First-principles data

crystal & system & functional & remark & result \\
\hline
a-Ga₂O₃ & undefected host, quenched structure no. 3 & r2SCAN ΔSCF & such values missed their lab check; a learned potential made the glass & change in the mean binding-energy difference O 1s less Ga 2p (relative to crystalline β-Ga2O3) -0.08 eV \\
amorphous In-Ga mixed oxide with a molar In-to-Ga ratio of 3:1 & free of defects & r2SCAN ΔSCF & such values missed their lab check; a learned potential made the glass & change in the mean binding-energy difference O 1s less Ga 2p (relative to crystalline β-Ga2O3, mean over 4 quenched samples) -0.41 eV; change in the mean binding-energy difference O 1s less Ga 2p (relative to crystalline β-Ga2O3, lowest of 4 quenched samples) -0.47 eV; change in the mean binding-energy difference O 1s less Ga 2p (relative to crystalline β-Ga2O3, highest of 4 quenched samples) -0.34 eV; scatter (1σ) of the change in the mean binding-energy difference O 1s less Ga 2p (over 4 quenched samples) 0.07 eV; change in the mean binding-energy difference O 1s less In 3d (relative to crystalline In2O3, mean over 4 quenched samples) -0.03 eV; change in the mean binding-energy difference O 1s less In 3d (relative to crystalline In2O3, lowest of 4 quenched samples) -0.09 eV \\
a-InGaZnO₄ & free of defects & HSE06 ΔSCF on r2SCAN geometries & such values missed their lab check; a learned potential made the glass & change in the mean binding-energy difference O 1s less Ga 2p (relative to crystalline β-Ga2O3, mean over 8 quenched samples) -0.25 eV; change in the mean binding-energy difference O 1s less Ga 2p (relative to crystalline β-Ga2O3, lowest of 8 quenched samples) -0.46 eV; change in the mean binding-energy difference O 1s less Ga 2p (relative to crystalline β-Ga2O3, highest of 8 quenched samples) -0.16 eV; scatter (1σ) of the change in the mean binding-energy difference O 1s less Ga 2p (over 8 quenched samples) 0.09 eV; change in the mean binding-energy difference O 1s less In 3d (relative to crystalline In2O3, mean over 8 quenched samples) 0.11 eV; change in the mean binding-energy difference O 1s less In 3d (relative to crystalline In2O3, lowest of 8 quenched samples) -0.02 eV \\
In-Ga-Zn oxide (amorphous, 1:2:1 metal atomic ratio) & free of defects & LAK ΔSCF on r2SCAN geometries & such values missed their lab check; a learned potential made the glass & change in the mean binding-energy difference O 1s less Ga 2p (relative to crystalline β-Ga2O3, mean over 4 quenched samples) -0.23 eV; change in the mean binding-energy difference O 1s less Ga 2p (relative to crystalline β-Ga2O3, lowest of 4 quenched samples) -0.27 eV; change in the mean binding-energy difference O 1s less Ga 2p (relative to crystalline β-Ga2O3, highest of 4 quenched samples) -0.16 eV; scatter (1σ) of the change in the mean binding-energy difference O 1s less Ga 2p (over 4 quenched samples) 0.05 eV; change in the mean binding-energy difference O 1s less In 3d (relative to crystalline In2O3, mean over 4 quenched samples) 0.15 eV; change in the mean binding-energy difference O 1s less In 3d (relative to crystalline In2O3, lowest of 4 quenched samples) 0.07 eV \\